We ran r2SCAN + spin-orbit coupling on electrons in the conduction band of bismuth gallium oxide Bi2Ga4O9 [Pbam, no. 55] and found that its Seebeck coefficient at 300 K (doping 1e+18 per cm³) is -464 μV/K, its Seebeck coefficient at 300 K (doping 1e+19 per cm³) is -269 μV/K, its Seebeck coefficient at 300 K (doping 1e+20 per cm³) is -105 μV/K and its Seebeck coefficient at 300 K (doping 1e+21 per cm³) is -31 μV/K.

When mobile holes (h⁺) in Bi2O6S [C2/c, no. 15] is calculated with HSE06 + spin-orbit coupling, the Seebeck coefficient at 300 K (doping 1e+18 per cm³) is 614 μV/K, the Seebeck coefficient at 300 K (doping 1e+19 per cm³) is 416 μV/K, the Seebeck coefficient at 300 K (doping 1e+20 per cm³) is 223 μV/K and the Seebeck coefficient at 300 K (doping 1e+21 per cm³) is 64 μV/K.

We ran HSE06 + spin-orbit coupling on mobile holes (h⁺) in alpha-N2SZr2 and found that its Seebeck coefficient at 300 K (doping 1e+18 per cm³) is 393 μV/K, its Seebeck coefficient at 300 K (doping 1e+19 per cm³) is 204 μV/K and its Seebeck coefficient at 300 K (doping 1e+20 per cm³) is 69 μV/K.

When mobile holes (h⁺) in AsIrS4 [C2/m, no. 12] is calculated with r2SCAN + spin-orbit coupling (remark: The undoped crystal's own electrons and holes change the coefficient by 10 μV/K or more up to 10¹⁹ per cm³ at 600 K and up to 10²⁰ at 900 K, and the second set's often at heavier doping and lower temperature too. Those values, of which some even have their sign reversed, hang on the gap, and on giving electrons and holes the same relaxation time. r2SCAN usually makes a gap too narrow. HSE06 gives these bands a gap of 0.91 eV), the Seebeck coefficient at 300 K (doping 1e+18 per cm³) is 655 μV/K, the Seebeck coefficient at 300 K (doping 1e+19 per cm³) is 460 μV/K, the Seebeck coefficient at 300 K (doping 1e+20 per cm³) is 266 μV/K and the Seebeck coefficient at 300 K (doping 1e+21 per cm³) is 101 μV/K.

When mobile holes (h⁺) in sodium cadmium antimonide NaCdSb [Pnma, no. 62] is calculated with HSE06 + spin-orbit coupling, the Seebeck coefficient at 300 K (doping 1e+18 per cm³) is 376 μV/K, the Seebeck coefficient at 300 K (doping 1e+19 per cm³) is 205 μV/K, the Seebeck coefficient at 300 K (doping 1e+20 per cm³) is 93 μV/K and the Seebeck coefficient at 300 K (doping 1e+21 per cm³) is 23 μV/K.

We ran HSE06 + spin-orbit coupling on electrons in the conduction band of ordered CdSnSb1.5P0.5 [C2, no. 5] and found that its Seebeck coefficient at 300 K (doping 1e+18 per cm³) is -101 μV/K and its Seebeck coefficient at 300 K (doping 1e+19 per cm³) is -38 μV/K.

We ran r2SCAN + spin-orbit coupling on holes in MgB4 [Pnma] (remark: The undoped crystal's own electrons and holes change the coefficient by 10 μV/K or more up to 10¹⁸ per cm³ at 600 K and up to 10¹⁹ at 900 K, and the second set's often at heavier doping and lower temperature too. Those values hang on the gap, and on giving electrons and holes the same relaxation time. r2SCAN usually makes a gap too narrow. HSE06 gives these bands a gap of 0.67 eV) and found that its Seebeck coefficient at 300 K (doping 1e+18 per cm³) is 361 μV/K, its Seebeck coefficient at 300 K (doping 1e+19 per cm³) is 174 μV/K and its Seebeck coefficient at 300 K (doping 1e+20 per cm³) is 48 μV/K.

We ran HSE06 + spin-orbit coupling on mobile holes (h⁺) in silver tantalum sulfide AgTaS3 [Cmcm, no. 63] and found that its Seebeck coefficient at 300 K (doping 1e+18 per cm³) is 419 μV/K, its Seebeck coefficient at 300 K (doping 1e+19 per cm³) is 227 μV/K and its Seebeck coefficient at 300 K (doping 1e+20 per cm³) is 75 μV/K.